## atomic O on CO-precovered Ru(10-15) (8.9 CO/nm²), surface cell area 1.35 nm²
rev-vdW-DF2 results
remark: the layer rearranges into a higher form than its reference, and a lower one may exist; the search may have missed a lower arrangement of the layer
net charge of the adsorbed species by Bader analysis: -0.73 e
change in surface work function after adsorption: -0.01 eV
largest harmonic frequency of the adsorbed species: 610 cm^-1

## atomic O adsorbed on hydroxylated bixbyite In2O3(111), with 3.4 bridging OH per nm², coverage of 0.56 nm⁻²
r2SCAN+rVV10 results
remark: a bond of the surface opens
net charge of the adsorbed species by Bader partitioning: -0.72 e
ΔE_vac on adsorption: 0.22 eV
adsorbate magnetic moment, Hirshfeld spin analysis, magnitude: 0.00 Bohr magnetons

## atomic O adsorbed on bare MgO(100), coverage 0.71 per nm²
r2SCAN+rVV10 results
net charge of the adsorbed species by Bader partitioning: -0.79 e
ΔE_vac on adsorption: 0.26 eV
adsorbate magnetic moment, Hirshfeld spin analysis, magnitude: 0.00 Bohr magnetons

## SiHI adsorbed on Ni/Si-terminated NiSi(010) (axes b < a < c)
rev-vdW-DF2 results
net charge of the adsorbed species by Bader analysis: -0.13 e
work function change upon adsorption at one adsorbate per 1.16 nm²: -0.21 eV
largest harmonic frequency of the adsorbed species: 2078 cm^-1

## HfCl4/InP(110), clean surface, molecularly adsorbed at 0.68 per nm²
r2SCAN+rVV10 results
net charge of the adsorbed species by Bader partitioning: -0.29 e
ΔE_vac on adsorption: 0.45 eV

## HfI4 on OH/H-terminated Si(100)-(2×1), one of each per dimer, with the OH groups all on one side of the dimer row, molecularly adsorbed at 0.85 per nm²
r2SCAN+rVV10 results
net charge of the adsorbed species by Bader partitioning: 0.03 e
ΔE_vac on adsorption: 0.88 eV

## HF on GaN(0001) where there are three Cl to every four outermost Ga atoms, molecularly adsorbed at 0.95 per nm²
r2SCAN+rVV10 results
remark: distant slab atoms move, so it may depend on the cell's size; the slab has an unscreened polarization field
net charge of the adsorbed species by Bader partitioning: -0.08 e
ΔE_vac on adsorption: 0.14 eV

## W(110) with adsorbed W(CO)6 and no other surface species or termination layer, molecularly adsorbed at 0.88 per nm²
r2SCAN+rVV10 results
remark: partly dissociated, with a bond stretched by over 18%; at best metastable, as a reacted form is lower in r2SCAN+rVV10
net charge of the adsorbed species by Bader partitioning: -3.45 e
Φ(with adsorbate) − Φ(without adsorbate): 0.12 eV